HSE06 run on InCu₂Ba₂ (Immm, orthorhombic) finished: atomic volume = 30.6 Å³ per atom
r2SCAN run on In₃AgLa₂ (P3m1, trigonal), at 4.5 GPa finished: volumetric change = -6.662 %
AM05 run on ZnPbPAs (R3m) finished: formation energy = 0.05 eV per atom
PBEsol run on ZnLiAu₄Cd₂Ba₂ (C222, orthorhombic) (remark: doubtful) finished: near-Fermi-level density of states (DOS, window half-width ≈ 0.2 eV) = 0.421 states/eV per atom